Computed values

* Si(110) surface with all other surface sites capped by H, reaction B(CH3)3(g) → B(CH3)2* + CH3* (dissociative adsorption) at two bonded surface atoms (bare Si and bare Si), 1.25 nm² surface cell: HSE06-D3(BJ)//r2SCAN+rVV10 with a CCSD(T) cluster correction (remark: not checked against measurements) binding energy before reaction (negative if bound) -0.36 eV, E(product) − E(separated reactants) -2.02 eV
* SiO2(0001) (α-quartz, 9.7 geminal SiOH/nm²), etch step (*O)2SiCl2 + HF(g) → (*O)SiCl2F + *OH (HF breaking the Si-O back bond), 1.44 nm² surface cell: rev-vdW-DF2//r2SCAN+rVV10 (remark: not checked against measurements) binding energy of the reactant to the surface (negative if bound) -0.44 eV, energy change on forming the product from the separated reactants 0.09 eV, ΔE_rxn (separated reactants → product, best site found) -0.41 eV